First-principles data

Within PBEsol, the potassium sodium vanadium selenide KNa2VSe4 (I-42m, no. 121) is found to have an E_form of -0.9 eV/atom.

Within HSE06, the sodium mercury gallium oxide NaHg2GaO4 (I-42m, no. 121) is found to have an E_form of -1.0 eV/atom.